Computed values

compound	symmetry	method	Reuss-averaged bulk modulus BR at 300 K (ML potential) [GPa]
hexagonal Ca3Ag3Sb2P	P-62m	PET-OMAD, Reuss's bound at 300 K (on a structure that the potential relaxed and DFT didn't)	53
monoclinic Nd3Y(BO3)4	Pm	a learned potential, Reuss's bound at 300 K, on a structure that the potential relaxed and DFT didn't	118.2
orthorhombic SrCaSn	Pnma	a learned potential, Reuss's bound at 300 K, on a structure that the potential relaxed and DFT didn't	31.4
orthorhombic Ho2Yb7O10	Cmcm	a learned potential, Reuss's bound at 300 K, on a structure that the potential relaxed and DFT didn't	108.4
LiMn2FeO6	R3	PET-OMat, Reuss's bound at 300 K, on a structure that the potential relaxed and DFT didn't	137.4
orthorhombic K3YB2O6	Pbcn	a learned potential, Reuss's bound at 300 K, on a structure that the potential relaxed and DFT didn't	64.1
Ca2SmAlO5	P4mm	PET-OMat, Reuss's bound at 300 K (on a structure that the potential relaxed and DFT didn't)	134
hexagonal LiBaSb	P6_3/mmc	PET-OMAD, Reuss's bound at 300 K (on a structure that the potential relaxed and DFT didn't)	25